First-principles data

Li₄AgAu₃S₄ (space group No. 12) by hybrid DFT (HSE06) (remark: doubtful: it includes the strain energy of another functional's geometry) => excess enthalpy over a mechanical mixture of Cmme LiAgS and Cmme LiAuS -3.795 meV per atom
Li₄Ag₃AuS₄ (space group No. 12) by hybrid DFT (HSE06) (remark: doubtful: it includes the strain energy of another functional's geometry) => excess enthalpy over a mechanical mixture of Cmme LiAgS and Cmme LiAuS -4.673 meV per atom